At the PBE0 level, HfZrO4 [I-42m] (remark: doubtful: it includes the strain energy of another functional's geometry) shows a total energy with respect to the Pmmn-ordered phase of -0.308 meV per atom.

At the PBE level, FeNi [Fmmm] (remark: doubtful: it includes the strain energy of another functional's geometry) shows a total energy with respect to the Pmmn-ordered phase of -13.61 meV per atom.

At the SCAN level, Zr2CN [Fmmm] (remark: doubtful: it includes the strain energy of another functional's geometry) shows a total energy with respect to the Pmmn-ordered phase of -0.344 meV per atom.

At the WC level, SnInPt [P-4m2] (remark: doubtful: it includes the strain energy of another functional's geometry) shows a total energy with respect to the Pmmn-ordered phase of 0.015 meV per atom.